At the DFT (LDA) level, trigonal Ga₃AlAs₄ [P3m1] shows a CBM effective mass of 0.05 m_e.